Computed values

rhombohedral La2PtAl3 (R-3m), at 1 GPa
functional: r2SCAN meta-GGA
density of states N(E) averaged over approximately E_F ± 0.2 eV: 0.492 states/eV per atom

TiAl2 (Cmmm), -2% biaxial strain in the (100) plane
functional: DFT (PBEsol)
density of states N(E) averaged over approximately E_F ± 0.2 eV: 0.455 states/eV per atom
energy relative to the unstrained structure: 9.485 meV/atom
mean in-plane stress (negative in compression): -5.062 GPa